CSiO4 in F-43m; PBE0@PBE; calculated band gap 8.35 eV
CsTlF3 in Pm-3m; DFT-PBE; calculated band gap 0.00 eV